Simulation summary

## breaking of the Ge-O bond of Ge(OH)3-OH by acid hydrolysis with H3O⁺ as the aqueous etchant, 3 additional explicit water molecules, 1 M etchant, associative pathway, not the lowest path found
LC-ωPBE-D3(BJ)/SMD//B3LYP-D4 results
remark: this method missed its lab check; probably too high, as the hydronium must stay beside the bond
Gibbs energy barrier at 25 °C (largest rise from the reactants or any minimum reached first): 55.6 kJ/mol

## the aqueous oxidation of the Ge-Si bond of GeH3-SiH3 (a cluster model of SiGe) by ClO⁻, 3 further explicit waters, etchant at 1 mol/L, one-step oxidation
ωB97M-V/SMD//B3LYP-D4 results
remark: this method missed its lab check; only the oxidant's O transfer was searched, and its Cl transfer may be much faster; ωB97M-V's barriers for Ge and SiGe are far above those from measured etch rates
Gibbs energy barrier at 25 °C (largest rise from the reactants or any minimum reached first): 61.9 kJ/mol
log10 of the Eyring rate per bond in s⁻¹ (25 °C, 1 mol/L of etchant): 1.9
log10 of the second-order Eyring rate constant per bond in L mol⁻¹ s⁻¹ (25 °C, dilute limit): 1.9

## aqueous Hf–N bond cleavage by HF and H3O⁺ in the HfF3-NHHf(OH)3 cluster model of an oxidized hafnium nitride surface, 3 extra explicit H2O, [preassociated etchant] = 1 M, via initial coordination of the entering group to the metal
r²SCAN-D4/SMD//B3LYP-D4 results
remark: this method missed its lab check; the metal has fewer neighbors than in many solids, so may react far more easily than its film; the metal may hold too few waters; ωB97M-V's barriers on metals are below measured ones; forms with a further bridge, which can be much lower, were left out
Gibbs energy barrier at 25 °C (largest rise from the reactants or any minimum reached first): 45.7 kJ/mol
log10 of the Eyring rate per bond in s⁻¹ (25 °C, 1 mol/L of preassociated etchant): 4.8

## Mo–O bond cleavage in MoO2(OH)-OMoO2OH (a cluster model of MoO3) by HCl in aqueous solution, 3 extra explicit H2O, [preassociated etchant] = 1 M, via initial coordination of the entering group to the metal
ωB97M-V/SMD//B3LYP-D4 results
remark: this method missed its lab check; the metal has fewer neighbors than in many solids, so may react far more easily than its film; the metal may hold too few waters; ωB97M-V's barriers on metals are below measured ones; forms with a further bridge, which can be much lower, were left out
Gibbs energy barrier at 25 °C (largest rise from the reactants or any minimum reached first): 40.7 kJ/mol
log10 of the Eyring rate per bond in s⁻¹ (25 °C, 1 mol/L of preassociated etchant): 5.7

## aqueous oxidation of the Si-H bond of Si(OSiH3)(SiH3)2-H (a cluster model of silicon's native oxide) by H2O2 with F⁻, stepwise oxidation mechanism, with 3 additional explicit waters, etchant as a preformed complex at 1 M
ωB97M-V/C-PCM//B3LYP-D4 results
remark: this method missed its lab check
Gibbs energy barrier at 25 °C (largest rise from the reactants or any minimum reached first): 92.7 kJ/mol
log10 of the Eyring rate per bond in s⁻¹ (25 °C, 1 mol/L of preassociated etchant): -3.5

## Si–N bond-breaking reaction between HF and Si(OH)3-NHSi(NH2)3 (silicon nitride in the cluster approximation) under aqueous conditions, 3 added explicit waters, c(etchant) = 1 mol/L, along the associative path
PBE0-D3(BJ)/SMD//B3LYP-D4 results
remark: this method missed its lab check; ωB97M-V's Si-N barriers are far below those from measured etch rates
Gibbs energy barrier at 25 °C (largest rise from the reactants or any minimum reached first): 56.9 kJ/mol
log10 of the Eyring rate per bond in s⁻¹ (25 °C, 1 mol/L of etchant): 2.8

## the aqueous cleavage of the Ta-O bond of TaO(OH)2-OTaO(OH)2 (a cluster model of Ta2O5) by H3PO4, 6 further explicit waters, etchant at 1 mol/L, an alternative to the lowest path found, a path on which the metal first binds the new group
ωB97M-V/SMD//B3LYP-D4 results
remark: this method missed its lab check; the metal has fewer neighbors than in many solids, so may react far more easily than its film; the metal may hold too few waters; ωB97M-V's barriers on metals are below measured ones; forms with a further bridge, which can be much lower, were left out
Gibbs energy barrier at 25 °C (largest rise from the reactants or any minimum reached first): 69.1 kJ/mol

## In-O bond breaking in In(OH)2(H2O)-OGa(OH)2(H2O) by aqueous HCl, as a cluster model of an oxide of In, Ga, Zn or Sn (IGZO, ITO and the like), 3 extra explicit H2O, [preassociated etchant] = 1 M, via initial coordination of the entering group to the metal
LC-ωPBE-D3(BJ)/SMD//B3LYP-D4 results
remark: this method missed its lab check; the metal has fewer neighbors than in many solids, so may react far more easily than its film; the metal may hold too few waters; ωB97M-V's barriers on metals are below measured ones; forms with a further bridge, which can be much lower, were left out
Gibbs energy barrier at 25 °C (largest rise from the reactants or any minimum reached first): 33.6 kJ/mol
log10 of the Eyring rate per bond in s⁻¹ (25 °C, 1 mol/L of preassociated etchant): 6.9